Computed values

Compound  Symmetry  Case  Method  Remark  Magnetic moment [μB per atom]  lab value
BaSrRu2O6  Fm-3m  -  revPBE  -  0.33  -
layered Li2MnO3  -  at 12 GPa  LDA  -  0.00  -
La2MnAlO6  P4/mmm  -  PBEsol  -  0.33  -
Ca6MnN5  P63/mcm  spins alternating (0001) planes  PBEsol  -  0.00  -
MnCoTe  F-43m  -  PBEsol  -  1.33  -
Fe2OSe  P4/mmm  -  r2SCAN+rVV10  not the ground state  1.91  -
MnFeGe4  I422  -2% biaxial strain in the (100) plane  PBE  -  0.43  -
A-type Pr2O3  -  +2% biaxial strain in the (10-10) plane, other dimensions held  PBE  -  0.80  -
BiVBr6  -  2D form, +3% uniaxial strain along a shortest lattice vector  WC  -  0.25  -
Ba3Cr2MnO9  C2  -  PBE+U  -  0.47  -
MnSe2  Pa-3  -  LDA  -  0.34  MnSe2 (P-3m1): saturation moment per atom 1.3 μB (monolayer, film, approximate, MBE-grown on GaSe-seeded GaAs)
Li2Fe3NbO8  R-3m  -  revTPSS  not the ground state  1.05  -
face-centered cubic Co  -  -  r2SCAN  -  1.84  saturation moment per atom 1.7 μB (fcc, bulk phase value)
FeCo2Pd  P-6m2  -  PBE  -  1.55  -
Fe2CoCu  P2/m  -  LDA  -  1.65  -
GdIr3  R-3m  -  PBEsol  -  1.73  -